Simulation summary

## [Mg(NO3)(H2O)5]⁺ in aqueous solution, octahedral, singlet, ligand bound by 1 O; ligand, in any protonation state: nitrate
B3LYP-D4/C-PCM with 12 explicit outer waters results
d_av(Mg–O_ligand): 2.171 Å
mean Mg–O(water) bond distance: 2.092 Å
total number of HBs donated to the outer solvating waters: 9
hydrogen-bond number N_HB (donor: outer waters, acceptor: solute): 5

## gas-phase dissociative electron attachment e⁻ + Zr(OtBu)2 → Zr(OtBu) + OtBu⁻
ωB97M-V//ωB97X-D3(BJ) results
remark: not checked against measurements; spin-contaminated
thermodynamic threshold energy at 0 K: 3.23 eV

## F/1H-WS2 (one F atom, pristine free-standing monolayer)
HSE06-D3(BJ) on r²SCAN+rVV10 geometries results
remark: r2SCAN+rVV10 missed the one such barrier measured; partly strain, at r2SCAN+rVV10's lattice constant
transition-state energy for permeation relative to the free atom: 2.58 eV
energy relative to ½ F2 (at the transition state for passing through): 3.34 eV

## Ru (elemental ruthenium) in P6_3/mmc, freestanding 0.64-nm-thick (0001)-oriented thin film, thickness: 3 atomic layers, adsorbate: Cl (ordered, top side only), coverage: 7.9 atoms/nm²
r2SCAN results
separation of atomic planes 1 and 2 from the top after relaxation: 2.052 Å
separation of atomic planes 2 and 3 from the top after relaxation: 2.069 Å

## amorphous Si2N2O with 1.7 NH2, 3.4 OH and 3.4 NH per nm², reaction N-H* + Hf(NMe2)4 → N-Hf(NMe2)3* + HNMe2 (Hf(NMe2)4 = tetrakis(dimethylamido)hafnium), 1.18 nm² cell, gas at 10 Pa
transition-state theory on optB88-vdW//r²SCAN+rVV10 results
remark: r2SCAN+rVV10 missed its lab check on sticking probabilities; crowded by its periodic images; its edge-sharing tetrahedra may be unusually reactive; one patch of a glass that a learned potential made; the adsorbed molecule has a nearly broken bond; the saddle may be that of another motion; the slab has a lower form; with estimated vibrations
log10 of the forward rate constant from the adsorbed state (s⁻¹) at 250 °C: 8.0

## chlorine substituting for oxygen in amorphous gallium zinc oxide with Ga:Zn = 1:1, on a host O site, original nearest neighbours Ga (1.84 Å), Ga (1.89 Å) and Zn (1.91 Å)
HSE06 (relaxed in HSE06) results
remark: a learned potential made the glass; not checked against measurements; one site in one model
ΔE_rxn of O vacancy filling (½Cl2 reference, charge 0 → +1, E_F = E_C, negative when favored): -1.16 eV
ΔE_rxn of O vacancy filling (½Cl2 reference, charge +2 → +1, E_F = E_C, negative when favored): -2.63 eV

## H-containing amorphous SiBCN (8 at.% H, simulated as Si28B24N54C8H10), reaction Si-C + NH3 → Si-NH2 + H-C of one molecule with one Si-C bond, a single 1.93 Å bond, picked for its low TS energy, between the attacked Si (bound to 3 N, 1 C) and the leaving C (bound to 2 B, 2 Si, angles to the bond 95°, 112°, 129°)
r²SCAN on r²SCAN+rVV10 geometries results
remark: the same calculation in r2SCAN+rVV10 missed its lab check on reaction energies; the glass is a bond-switching model; this glass's gap and easiest reactions may be those of defects
net reaction energy E_rxn (reference: molecule in vacuum and empty glass matrix, negative values favorable): -0.35 eV

## regular O atom near the a-HfO2/a-InGaZnO4 interface, 3.3 Å into the amorphous HfO2 from interface 2, total charge +1, reaction: O-H → H on another O, sought towards the channel's middle
HISS results
remark: one path at one site in one model; the products have a lower arrangement; not checked against measurements
reverse barrier: 0.25 eV

## OH-terminated m-HfO2(-111) (terminal OH: 2.3 nm⁻², bridging OH: 2.3 nm⁻²), Zr atom (in C6H18N3Zr; bonded to 3 N, and to 2 O of the surface) of reacted Zr(NMe2)4 (split into C6H18N3Zr (on Hf and O) and C2H7N (with H from the slab, with no bond to the surface)), coverage = 0.76/nm2
HSE06 ΔSCF on r²SCAN+rVV10 geometries results
remark: its lab check passed, but had no case like this; its calibration, in a metal, may not carry over; other products may be lower; less sure for a transition metal in a compound
E_B(Zr 3d5/2) (adsorbate-free surface E_vac = 0, calibrated to one experimental line): 185.78 eV

## α-quartz SiO2(0001) with 9.7 geminal silanols per nm², etch step (*O)Si(OH)3 + H2O(g) → *OH + Si(OH)4(g) (H2O breaking the last Si-O back bond; once the site has reacted with 1 H2O), 1.44 nm² cell
HSE06-D3(BJ)//r²SCAN+rVV10 results
remark: not checked against measurements; a better way to the gas may need less
E_des of the gaseous product: 1.42 eV

## perovskite polymorph of GdScO3, (001) epitaxial film at a biaxial misfit strain of -3%, P21/m phase, pseudocubic axes chosen so that a ≤ b
PBEsol on r²SCAN+rVV10 geometries results
remark: this method missed its lab check
high-frequency dielectric constant along a: 4.96
optical dielectric constant along the b axis: 4.69
high-frequency relative permittivity parallel to the c axis: 4.96

## a-WO3 surface (4.1 OH nm⁻²) representing the native oxide of tungsten, reaction hexyne → C6H9* + H* (by C-H scission; hexyne = 3-hexyne), surface cell area 1.46 nm², p = 10 Pa
transition-state theory on optB88-vdW//r²SCAN+rVV10 results
remark: r2SCAN+rVV10 missed its lab check on sticking probabilities; a by-product's leaving isn't counted; a lower path may exist; a spin crossing wasn't calculated; its electronic state is in doubt; one patch of a glass that a learned potential made; the product can fall back, so it assumes a further step that takes 1 s; with estimated vibrations
log10(r_net / s⁻¹) per site at 150 °C, competing reactions neglected: -21.6
log10(r_net / s⁻¹) per site at 250 °C, competing reactions neglected: -20.2
log10(r_net / s⁻¹) per site at 350 °C, competing reactions neglected: -19.3
log10(r_net / s⁻¹) per site at 450 °C, competing reactions neglected: -18.7

## gas-phase dissociative ionization e⁻ + S(OH)(OEt) → S(OH) + OEt⁺ (rearranged) + 2 e⁻
r²SCAN-D4//ωB97X-D3(BJ) results
remark: not checked against measurements
thermodynamic threshold energy at 0 K: 8.97 eV

## adsorbed indium cluster of 3 atoms on clean ZrN(100), lowest-energy geometry found, no chemical reaction with the support
RPBE results
remark: the same calculation in r2SCAN+rVV10 missed its lab check
energy gain per atom on clustering of isolated adatoms (positive if clustering is favourable): 0.29 eV
energy required to detach a single atom from the cluster onto the bare surface as an isolated adatom: 0.31 eV
E_b/n relative to isolated gas-phase atoms (positive = bound): 1.90 eV

## gaseous MoCl, name: molybdenum monochloride
ωB97M-V//ωB97X-D3(BJ) results
remark: a ground state's spin is unsure
Mo 5s character of the added electron's orbital in the geometry-optimised anion: 45 %
Mo 4d character of the added electron's orbital in the geometry-optimised anion: 22 %
Cl 3p character of the added electron's orbital in the geometry-optimised anion: 10 %
contribution from outside the free atoms' occupied shells to the extra electron's orbital in the optimised anion: 20 %
root-mean-square radius of the excess electron's orbital at the optimized anion geometry: 2.3 Å

## Co(acac)2 adsorbed on Co/Si-terminated CoSi2(110), acac: acetylacetonate
rev-vdW-DF2 results
shortest Co-Si distance (adsorbate Co, surface Si): 2.31 Å
nearest-neighbour distance from adsorbate Co to surface Co: 2.73 Å
shortest C-Co distance (adsorbate C, surface Co): 2.15 Å
shortest O-Si distance (adsorbate O, surface Si): 1.79 Å
shortest C-Si distance (adsorbate C, surface Si): 1.94 Å
maximum C-C bond length within the adsorbate: 1.52 Å